Calculated properties

## BH4K (R3m)
r2SCAN, of the electrons alone, at long wavelengths results
refractive index: 1.437
linear birefringence: 0.002
measured: BH4K (cubic, Fm-3m): refractive index = 1.494 (at 589 nm, 298 K)

## delafossite CuCoO2 (R-3m)
r2SCAN, of the electrons alone results
refractive index: 3.231
linear birefringence: 0.292

## C2N2PbS2 (C2/c)
r2SCAN, of the electrons alone, at long wavelengths results
refractive index: 2.229
linear birefringence: 0.573

## Na2TeO4 (Imma)
r2SCAN, of the electrons alone, at long wavelengths results
refractive index: 1.674
linear birefringence: 0.275

## Ga2O3 (Cmc21)
r2SCAN, of the electrons alone, at long wavelengths results
refractive index: 1.981
linear birefringence: 0.035
measured: Ga2O3 (C2/m): refractive index = 1.88 (single crystal, at 980 nm, higher of two values)

## ordered Na0.5Li0.5SbTe2 (R-3m)
r2SCAN, of the electrons alone, at long wavelengths results
refractive index: 3.907
linear birefringence: 1.298

## Au3KS2 (P63/mmc)
r2SCAN, of the electrons alone results
refractive index: 2.230
linear birefringence: 0.589

## NaMgSb (P4/nmm)
r2SCAN, of the electrons alone, at long wavelengths results
refractive index: 2.766
linear birefringence: 0.285